| Compound | Space group | Case | Method | Theoretical E_g (direct) [eV] |
|---|---|---|---|---|
| TiSiO4 | Cmmm | uniaxially strained by +3% along [001] | GW (G0W0 from PBE) | 2.860 |